Task: estimate the WC result for HfAgGe2 (P4/nmm, No. 129).
Answer: near-Fermi-level density of states (DOS, window half-width ≈ 0.2 eV) 0.410 states/eV per atom

Q: What does HSE06 give for Y2MnNi4P3 (P-4m2, No. 115)?
A: The near-Fermi-level density of states (DOS, window half-width ≈ 0.2 eV) is 0.324 states/eV per atom, the spin polarisation near the Fermi level is -0.96 % and the max. atomic spin moment ms is 3.888 μB.

Task: estimate the HSE06 result for D022 VAl3 (+1% biaxial strain in the (110) plane).
Answer: near-Fermi-level density of states (DOS, window half-width ≈ 0.2 eV) 0.118 states/eV per atom, E_strain 2.961 meV per atom and mean biaxial stress (tension positive) 3.266 GPa

Task: estimate the BLYP result for CoPd5 (Cmmm, No. 65) (at 2.5 GPa).
Answer: near-Fermi-level density of states (DOS, window half-width ≈ 0.2 eV) 1.441 states/eV per atom, spin polarisation near the Fermi level -57.71 % and max. atomic spin moment ms 2.128 μB

Task: estimate the rMS-RPBEl result for AgCu2Bi4 (R-3m, No. 166) (at 6 GPa).
Answer: near-Fermi-level density of states (DOS, window half-width ≈ 0.2 eV) 0.421 states/eV per atom

Task: estimate the BEEF-vdW result for Hf3Ti3Ge2Si (P-62m, No. 189).
Answer: near-Fermi-level density of states (DOS, window half-width ≈ 0.2 eV) 0.514 states/eV per atom

Q: What does PBEsol give for Ti4VIn3 (I4/mmm, No. 139) (+3% uniaxial strain along [100])?
A: The near-Fermi-level density of states (DOS, window half-width ≈ 0.2 eV) is 0.640 states/eV per atom, the E_strain is 4.836 meV per atom and the σ_uniaxial (tensile > 0) is 3.074 GPa.

Task: estimate the PBEsol result for Ta2Mo3 (I4/mmm).
Answer: near-Fermi-level density of states (DOS, window half-width ≈ 0.2 eV) 0.510 states/eV per atom, GH 105.7 GPa, Young's modulus (Voigt–Reuss–Hill average) 278.5 GPa, elastic tensor component C11 448.9 GPa, elastic tensor component C12 152.5 GPa and elastic tensor component C13 161.6 GPa

Q: What does mBEEF give for Mo3Ru3Ga2 (R3m) (+2% biaxial strain in the (0001) plane)?
A: The near-Fermi-level density of states (DOS, window half-width ≈ 0.2 eV) is 0.295 states/eV per atom.

Q: What does N12 give for WV2CrN4 (Cmmm, No. 65)?
A: The near-Fermi-level density of states (DOS, window half-width ≈ 0.2 eV) is 0.747 states/eV per atom, the spin polarisation near the Fermi level is -8.31 % and the max. atomic spin moment ms is 2.013 μB.

Q: What does r²SCAN-L give for VFe2Pt2 (C2/m, No. 12) (+2% uniaxial strain along [010]) (remark: doubtful)?
A: The near-Fermi-level density of states (DOS, window half-width ≈ 0.2 eV) is 0.837 states/eV per atom, the spin polarisation near the Fermi level is -22.39 % and the max. atomic spin moment ms is 2.733 μB.

Q: What does PBEsol give for AuSn4InSb4 (P2, No. 3)?
A: The near-Fermi-level density of states (DOS, window half-width ≈ 0.2 eV) is 0.493 states/eV per atom.

Task: estimate the HISS+SOC result for YC (F-43m, No. 216).
Answer: near-Fermi-level density of states (DOS, window half-width ≈ 0.2 eV) 0.918 states/eV per atom, Fermi velocity averaged over the Fermi surface 3.861 10⁵ m/s and relative total energy (Cmcm phase taken as zero) 709.4 meV per atom

Task: estimate the LDA result for NbWGe2Si2 (C2/m, No. 12) (at 5 GPa).
Answer: near-Fermi-level density of states (DOS, window half-width ≈ 0.2 eV) 0.256 states/eV per atom

Task: estimate the PBEsol result for Ni2PdIn2 (P3m1, No. 156).
Answer: near-Fermi-level density of states (DOS, window half-width ≈ 0.2 eV) 0.542 states/eV per atom

Q: What does WC give for Ti2ZrRuN4 (P-6m2, No. 187) (at 9 GPa)?
A: The near-Fermi-level density of states (DOS, window half-width ≈ 0.2 eV) is 0.647 states/eV per atom.

Q: What does r²SCAN+D3(BJ) give for PtNb2S6 (C2/m, No. 12) (at 4.5 GPa)?
A: The near-Fermi-level density of states (DOS, window half-width ≈ 0.2 eV) is 0.140 states/eV per atom.

Task: estimate the LDA result for Ba4CoAu (C2/m, No. 12) (on the lattice of Ba4PtAu) (remark: doubtful: the average over energy may be far from the value at the Fermi level itself, and can even change the other way).
Answer: near-Fermi-level density of states (DOS, window half-width ≈ 0.2 eV) 0.644 states/eV per atom

Task: estimate the SCAN result for Ca2ScAg4Ge3 (P-4m2, No. 115).
Answer: near-Fermi-level density of states (DOS, window half-width ≈ 0.2 eV) 0.390 states/eV per atom

Task: estimate the OFR2 result for CaCoSb2 (P4/nmm, No. 129) (at 6 GPa).
Answer: near-Fermi-level density of states (DOS, window half-width ≈ 0.2 eV) 0.506 states/eV per atom, spin polarisation near the Fermi level 10.51 % and max. atomic spin moment ms 0.590 μB

Q: What does r2SCAN give for BaIrRhO6 (P312, No. 149) (remark: doubtful: the average over energy may be far from the value at the Fermi level itself, and can even change the other way)?
A: The near-Fermi-level density of states (DOS, window half-width ≈ 0.2 eV) is 0.489 states/eV per atom.

Task: estimate the r2SCAN result for Zr4Ti2BSb2 (Amm2, No. 38).
Answer: near-Fermi-level density of states (DOS, window half-width ≈ 0.2 eV) 0.353 states/eV per atom

Task: estimate the PBEsol result for Co2ScO6 (P-31m) (on the lattice of Co2BiO6).
Answer: near-Fermi-level density of states (DOS, window half-width ≈ 0.2 eV) 0.644 states/eV per atom, spin polarisation near the Fermi level -94.81 % and max. atomic spin moment ms 0.871 μB

Task: estimate the r2SCAN result for CoPt2Cu3 (Pmmm, No. 47).
Answer: near-Fermi-level density of states (DOS, window half-width ≈ 0.2 eV) 0.488 states/eV per atom, spin polarisation near the Fermi level -35.45 %, GH 69.41 GPa, Young's modulus (Voigt–Reuss–Hill average) 186.2 GPa, max. atomic spin moment ms 2.191 μB and Poisson's ratio (Voigt–Reuss–Hill average) 0.342